First-principles data

We ran PBEsol on trigonal Ga5AlN4As2 [P3m1] and found that its C33 is 220.3 GPa, its C44 is 47.99 GPa, its Poisson's ratio (Hill) is 0.312, its polycrystalline longitudinal elastic wave velocity vl is 5.810 km s⁻¹, its transverse wave speed cT in a polycrystalline solid is 3.035 km s⁻¹ and its elastic Debye temperature θD is 414.8 K.
When In2Ga2AsSb3 [P-4m2] is calculated with HSE06, the C33 is 80.45 GPa, the C44 is 38.05 GPa, the Poisson's ratio (Hill) is 0.255, the HV (empirical estimate) is 4.546 GPa, the polycrystalline longitudinal elastic wave velocity vl is 4.065 km s⁻¹ and the transverse wave speed cT in a polycrystalline solid is 2.331 km s⁻¹.
When Ba2PBr [R-3m] is calculated with PBEsol, the C33 is 43.10 GPa, the C44 is 21.12 GPa, the Poisson's ratio (Hill) is 0.273, the polycrystalline longitudinal elastic wave velocity vl is 3.529 km s⁻¹, the transverse wave speed cT in a polycrystalline solid is 1.972 km s⁻¹ and the elastic Debye temperature θD is 197.9 K.
When tetragonal Ni5GeSi [P4/mmm] is calculated with PBEsol, the C33 is 289.1 GPa, the C44 is 121.8 GPa, the Poisson's ratio (Hill) is 0.303, the polycrystalline longitudinal elastic wave velocity vl is 6.341 km s⁻¹, the transverse wave speed cT in a polycrystalline solid is 3.369 km s⁻¹ and the elastic Debye temperature θD is 498.1 K.
When tetragonal ZnInAlS4 [I-4] is calculated with PBEsol, the C33 is 63.15 GPa, the C44 is 30.27 GPa, the Poisson's ratio (Hill) is 0.265, the polycrystalline longitudinal elastic wave velocity vl is 4.507 km s⁻¹, the transverse wave speed cT in a polycrystalline solid is 2.548 km s⁻¹ and the elastic Debye temperature θD is 302.2 K.
We ran r2SCAN on α-B [R-3m] and found that its C33 is 629.5 GPa, its C44 is 221.4 GPa, its Poisson's ratio (Hill) is 0.132, its polycrystalline longitudinal elastic wave velocity vl is 14.11 km s⁻¹, its transverse wave speed cT in a polycrystalline solid is 9.189 km s⁻¹ and its elastic Debye temperature θD is 1551 K. When B (phase not stated) is measured, the Poisson's ratio is 0.21, the longitudinal speed of sound is 13.9 km/s, the transverse speed of sound is 9 km/s and the Debye temperature is 1220 K (calorimetric, Debye fit near T = 0.3 theta).
We ran HSE06 on trigonal Co2Cd2Ge [P-3m1] and found that its C33 is 118.0 GPa, its C44 is 58.45 GPa, its Poisson's ratio (Hill) is 0.341, its polycrystalline longitudinal elastic wave velocity vl is 4.331 km s⁻¹, its transverse wave speed cT in a polycrystalline solid is 2.127 km s⁻¹ and its elastic Debye temperature θD is 283.7 K.
When tetragonal TiRu5Si4 [P4/mmm] is calculated with HSE06, the C33 is 558.2 GPa, the C44 is 64.35 GPa, the Poisson's ratio (Hill) is 0.323, the polycrystalline longitudinal elastic wave velocity vl is 7.008 km s⁻¹, the transverse wave speed cT in a polycrystalline solid is 3.586 km s⁻¹ and the elastic Debye temperature θD is 513.7 K.
We ran PBEsol on trigonal RbSrBiBr6 [P312] and found that its C33 is 7.72 GPa, its C44 is 4.43 GPa, its Poisson's ratio (Hill) is 0.338, its polycrystalline longitudinal elastic wave velocity vl is 1.910 km s⁻¹, its transverse wave speed cT in a polycrystalline solid is 0.946 km s⁻¹ and its elastic Debye temperature θD is 91.85 K.
When ZrTiAg [P4/nmm] is calculated with HSE06, the C33 is 141.9 GPa, the C44 is 65.97 GPa, the Poisson's ratio (Hill) is 0.309, the polycrystalline longitudinal elastic wave velocity vl is 4.945 km s⁻¹, the transverse wave speed cT in a polycrystalline solid is 2.601 km s⁻¹ and the elastic Debye temperature θD is 323.7 K.
We ran PBEsol on tetragonal TaNbC2 [I41/amd] and found that its C33 is 758.5 GPa, its C44 is 183.5 GPa, its Poisson's ratio (Hill) is 0.219, its polycrystalline longitudinal elastic wave velocity vl is 7.543 km s⁻¹, its transverse wave speed cT in a polycrystalline solid is 4.526 km s⁻¹ and its elastic Debye temperature θD is 670.6 K.
We ran CAM-B3LYP on rhombohedral Hf2PtNiGe2 [R3m] and found that its C33 is 300.3 GPa, its C44 is 79.85 GPa, its Poisson's ratio (Hill) is 0.280, its polycrystalline longitudinal elastic wave velocity vl is 4.872 km s⁻¹, its transverse wave speed cT in a polycrystalline solid is 2.691 km s⁻¹ and its elastic Debye temperature θD is 340.9 K.
We ran PBEsol on Sc4BiSb3S4 [I4mm] and found that its C33 is 109.1 GPa, its C44 is 24.10 GPa, its Poisson's ratio (Hill) is 0.245, its polycrystalline longitudinal elastic wave velocity vl is 4.575 km s⁻¹, its transverse wave speed cT in a polycrystalline solid is 2.659 km s⁻¹ and its elastic Debye temperature θD is 313.2 K.
We ran HSEsol on tetragonal Ti3Pt2Ga [P4/mmm] and found that its C33 is 305.1 GPa, its C44 is 121.8 GPa, its Poisson's ratio (Hill) is 0.313, its polycrystalline longitudinal elastic wave velocity vl is 5.202 km s⁻¹, its transverse wave speed cT in a polycrystalline solid is 2.715 km s⁻¹ and its elastic Debye temperature θD is 367.8 K.
When hexagonal TiNiGe [P-62m] is calculated with HSE06, the C33 is 258.3 GPa, the C44 is 119.2 GPa, the ω_max(Γ) of the simulation cell is 318.3 cm⁻¹, the Poisson's ratio (Hill) is 0.289, the polycrystalline longitudinal elastic wave velocity vl is 6.290 km s⁻¹ and the transverse wave speed cT in a polycrystalline solid is 3.425 km s⁻¹.
We ran HSE06 on rhombohedral InAsO2 [R-3m] and found that its C33 is 355.4 GPa, its C44 is 42.81 GPa, its Poisson's ratio (Hill) is 0.317, its polycrystalline longitudinal elastic wave velocity vl is 5.857 km s⁻¹, its transverse wave speed cT in a polycrystalline solid is 3.034 km s⁻¹ and its elastic Debye temperature θD is 415.3 K.
When La3As2P [P-3m1] is calculated with HSEsol, the C33 is 122.8 GPa, the C44 is 62.78 GPa, the Poisson's ratio (Hill) is 0.238, the polycrystalline longitudinal elastic wave velocity vl is 4.901 km s⁻¹, the transverse wave speed cT in a polycrystalline solid is 2.874 km s⁻¹ and the elastic Debye temperature θD is 311.7 K.
When tetragonal LaIn2Al [P4/mmm] is calculated with PBEsol, the C33 is 108.4 GPa, the C44 is 40.04 GPa, the direction-averaged ωp is 5.792 eV, the intraband plasma frequency ωp (E ∥ ab) is 5.961 eV, the c-axis Drude plasma frequency is 5.439 eV and the orientation-averaged ρλ product is 11.65 10⁻¹⁶ Ω m².
When tetragonal CaNiSi [P4/nmm] is calculated with PBEsol, the C33 is 86.33 GPa, the C44 is 40.52 GPa, the Poisson's ratio (Hill) is 0.246, the polycrystalline longitudinal elastic wave velocity vl is 5.618 km s⁻¹, the transverse wave speed cT in a polycrystalline solid is 3.260 km s⁻¹ and the elastic Debye temperature θD is 411.1 K.
We ran PBEsol on Ta4WRe [P4/mmm] and found that its C33 is 385.7 GPa, its C44 is 95.67 GPa, its Poisson's ratio (Hill) is 0.323, its polycrystalline longitudinal elastic wave velocity vl is 4.631 km s⁻¹, its transverse wave speed cT in a polycrystalline solid is 2.367 km s⁻¹ and its elastic Debye temperature θD is 309.0 K.
We ran PBEsol on trigonal ZnHgS2 [P3m1] and found that its C33 is 129.5 GPa, its C44 is 18.90 GPa, its Poisson's ratio (Hill) is 0.353, its polycrystalline longitudinal elastic wave velocity vl is 3.932 km s⁻¹, its transverse wave speed cT in a polycrystalline solid is 1.875 km s⁻¹ and its elastic Debye temperature θD is 223.3 K.
When hexagonal KAgTe [P-6m2] is calculated with PBEsol, the C33 is 28.61 GPa, the C44 is 8.69 GPa, the Poisson's ratio (Hill) is 0.276, the polycrystalline longitudinal elastic wave velocity vl is 3.130 km s⁻¹, the transverse wave speed cT in a polycrystalline solid is 1.742 km s⁻¹ and the elastic Debye temperature θD is 182.9 K.
When trigonal Cs2LiRhF6 [P-3m1] is calculated with optB88-vdW, the C33 is 77.71 GPa, the C44 is 9.08 GPa, the Poisson's ratio (Hill) is 0.316, the polycrystalline longitudinal elastic wave velocity vl is 3.339 km s⁻¹, the transverse wave speed cT in a polycrystalline solid is 1.734 km s⁻¹ and the elastic Debye temperature θD is 224.7 K.
We ran PBEsol on CdSc2ZrO [P4/mmm] and found that its C33 is 248.2 GPa, its C44 is 67.72 GPa, its direction-averaged ωp is 3.582 eV, its intraband plasma frequency ωp (E ∥ ab) is 3.341 eV, its c-axis Drude plasma frequency is 4.022 eV and its orientation-averaged ρλ product is 15.77 10⁻¹⁶ Ω m².